Computed values

Crystal  System  Functional  Remark  Energy of a triplet state above the singlet [eV]
a free-standing (0001) film of 6 cation layers cut from wurtzite (P63mc) GaN  2×2 cell, with 2 × (F⁻ added on the positive face and H⁺ added on the negative face) per 35 Å² cell  r2SCAN+rVV10  not checked against measurements; unsure, as the film's gap is nearly or fully closed in r2SCAN+rVV10; rough  2.1